{"formula": "HoIr2", "sg": "Fd-3m", "xc": "PBE0", "ΔE_f [eV per atom]": -0.91}
{"formula": "Mo₅Ge₃", "sg": "P6₃/mcm, hexagonal", "xc": "optB88-vdW", "ΔE_f [eV per atom]": 0.03}